Simulation summary

When the sodium bismuth selenide NaBiSe₂ (Fd-3m, no. 227) is calculated with HSE06, the computed band gap E_g is 2.0 eV.
When the (012) face of cesium indium bromide CsIn₃Br₆ (Pnnm, no. 58) is calculated with r²SCAN+rVV10, the surface energy is 0.2 J/m^2.
We ran r2SCAN on the (010) surface of Hf3SnO7 (Pca21) and found that its ionization potential (IP) is 6.0 eV.
When the (001) face of molybdenum platinum germanide Mo₅PtGe₂ (I4/mcm, no. 140) is calculated with r2SCAN, the workfunction is 4.2 eV.